{"compound": "YAuZn2Ge", "space_group": "I4mm", "method": "DFT (r2SCAN)", "heat of formation [eV per atom]": -0.60}
{"compound": "La₆As₂PSb₃", "space_group": "C2/m", "method": "DFT (r2SCAN)", "heat of formation [eV per atom]": -1.67}
{"compound": "RuCu7", "space_group": "Fm-3m", "method": "MS2", "remark": "doubtful: it includes the strain energy of another functional's geometry", "heat of formation [eV per atom]": 0.15}
{"compound": "Ni₄InSn₇", "space_group": "Amm2", "method": "DFT (r2SCAN)", "heat of formation [eV per atom]": -0.05}
{"compound": "TiSi₂O₆", "space_group": "C2", "method": "DFT (LDA)", "heat of formation [eV per atom]": -3.17}
{"compound": "TiTaW2", "space_group": "Pmmm", "method": "MS-PBEl", "heat of formation [eV per atom]": -0.01}
{"compound": "K₃AuSeS", "space_group": "R3c", "method": "DFT (LDA)", "heat of formation [eV per atom]": -1.03}
{"compound": "Ca₂MgTeS₂", "space_group": "C2/c", "method": "DFT-PBEsol", "heat of formation [eV per atom]": -1.70}
{"compound": "Ti2GaN", "space_group": "P63/mmc", "method": "hybrid DFT (HSE06)", "remark": "doubtful: it includes the strain energy of another functional's geometry", "heat of formation [eV per atom]": -1.30}
{"compound": "ZnGa₂GeO₆", "space_group": "P3̄m1", "method": "r2SCAN+D3(BJ)", "heat of formation [eV per atom]": -1.78}
{"compound": "SrLiBi", "space_group": "P6₃/mmc", "method": "DFT-PBEsol", "heat of formation [eV per atom]": -0.86}
{"compound": "silver aluminum telluride", "space_group": "P4₂/m", "method": "MACE-MPA-0 (machine-learned potential)", "heat of formation [eV per atom]": -0.35}
{"compound": "Cs₂V₂TeSSe₄", "space_group": "P1", "method": "hybrid DFT (HSE06)", "heat of formation [eV per atom]": -0.93}
{"compound": "Zr₂PtIrSi₂", "space_group": "Pmn2₁", "method": "DFT-PBEsol", "heat of formation [eV per atom]": -1.21}
{"compound": "CaYAgIn", "space_group": "F4̄3m", "method": "PET-MAD-S 1.6 (machine-learned potential)", "heat of formation [eV per atom]": -0.47}
{"compound": "Ti₂NbAl₃", "space_group": "P3̄m1", "method": "hybrid DFT (HSE06)", "remark": "doubtful: it includes the strain energy of another functional's geometry", "heat of formation [eV per atom]": -0.31}
{"compound": "Cu₃SbTe₃S", "space_group": "R3m", "method": "SevenNet-0 (machine-learned potential)", "heat of formation [eV per atom]": -0.14}
{"compound": "SnSSe", "space_group": "P21/m", "method": "rVV10", "heat of formation [eV per atom]": -0.39}
{"compound": "ScLa₂Y", "space_group": "I4̄m2", "method": "r2SCAN+SOC", "heat of formation [eV per atom]": 0.08}
{"compound": "AgIn₂Sn", "space_group": "Cm", "method": "hybrid DFT (HSE06)", "remark": "doubtful: it includes the strain energy of another functional's geometry", "heat of formation [eV per atom]": 0.08}
{"compound": "RbNa₂P", "space_group": "Fm3̄m", "method": "vdW-DF3-opt1", "heat of formation [eV per atom]": -0.30}
{"compound": "CuPbAsO₄", "space_group": "P1̄", "method": "DFT-PBEsol", "heat of formation [eV per atom]": -1.12}
{"compound": "NbSi₂C₃", "space_group": "P3m1", "method": "PET-OMat-S (machine-learned potential)", "heat of formation [eV per atom]": 0.02}
{"compound": "ZrRh₃B", "space_group": "Pm3̄m", "method": "GAM", "heat of formation [eV per atom]": -0.74}
{"compound": "strontium hexafluorosilicate", "space_group": "R3̄", "method": "DFT-PBEsol", "heat of formation [eV per atom]": -3.54}
{"compound": "ordered In₀.₇₅Ga₀.₂₅N", "space_group": "R3̄m", "method": "DFT (r2SCAN)", "heat of formation [eV per atom]": 0.06}
{"compound": "LuH₂Br", "space_group": "R3̄m", "method": "rVV10", "heat of formation [eV per atom]": -1.15}
{"compound": "Rb₂Cd₂SSe₂", "space_group": "C2/m", "method": "DFT (r2SCAN)", "heat of formation [eV per atom]": -1.08}
{"compound": "NaLiLaScTe₄", "space_group": "P2/m", "method": "PET-OMat-S (machine-learned potential)", "heat of formation [eV per atom]": -1.28}
{"compound": "ordered Ba₀.₈Ca₀.₂Te", "space_group": "I4/mmm", "method": "hybrid DFT (HSE06)", "heat of formation [eV per atom]": -1.97}
{"compound": "MgLaScIn", "space_group": "F4̄3m", "method": "DFT (r2SCAN)", "heat of formation [eV per atom]": -0.36}
{"compound": "BaIn₂SnO₆", "space_group": "R3", "method": "DFT (r2SCAN)", "heat of formation [eV per atom]": -2.05}